First-principles data

dissociation of adsorbed HCOOH into adsorbed CHOH and O on Cl-precovered Rh(211) (5.6 Cl atoms per nm²), supercell area of 1.07 nm² / r2SCAN+rVV10//rev-vdW-DF2 (remark: not checked against measurements; the slab's lower magnetic state isn't used) / reaction energy (each species adsorbed separately) 0.60 eV
α-gallium nitride, Cd(Ga)–Ga(i) complex, charge +1, spin 1/2, about Cs symmetry, nucleus: N with 3 Ga at 1.90 to 1.92 Å and 1 Cd at 2.21 Å, 2.73 Å from the atom with the most spin, mean of 2 alike / r2SCAN on HSE06 geometries (remark: this charge is never the stable one; in a test radical the isotropic part was over 25% off the all-electron value) / isotropic ¹⁴N hyperfine coupling a 41.1 MHz / axial ¹⁴N hyperfine coupling b (A∥ = a + 2b) 5.11 MHz
clean Si(001)-2x1, reaction SiH2Cl2(g) → SiHCl2* + H* (dissociative adsorption) at the two atoms of one dimer (bare Si and bare Si), 2.36 nm² supercell / rev-vdW-DF2//r2SCAN+rVV10 (remark: r2SCAN+rVV10 missed its lab check on barriers) / activation barrier (from the adsorbed state) 0.32 eV / overall barrier (largest rise from any state to a later one) 0.32 eV
amorphous SiO2 with a surface OH density of 4.1 nm⁻², band of the umbrella of CH3 bonded to C (mixed with the wag of CH2 bonded to C and N; 2 modes per cell) at the reacting site before the step O-H* + (O)2Hf(NEtMe)2* → (O)3Hf(NEtMe)* + HNEtMe (earlier: Hf(NEtMe)4 binds at O-H and loses NEtMe as HNEtMe, then the grafted group loses NEtMe as HNEtMe to another O-H), 1.5 nm² surface cell / rev-vdW-DF2 (remark: such values missed their lab check in r2SCAN+rVV10; one small patch, and a learned potential made the glass) / harmonic wavenumber (intensity-weighted mean) 1356 cm-1